| Compound | Case | Functional | Remark | Barrier to hop into a neighbouring Ti vacancy [eV] |
|---|---|---|---|---|
| amorphous TiB2 with one Ti atom replaced by P | averaged over sites | RPBE on r²SCAN geometries | not checked against measurements; a learned potential made the glass; some hops end in hardly any well; sites were chosen for an easy hop of the host's atom | 0.56 |
| amorphous TiSi with one Ti atom replaced by B | averaged over sites | DFT (r2SCAN) | not checked against measurements; a learned potential made the glass; sites were chosen for an easy hop of the host's atom | 1.13 |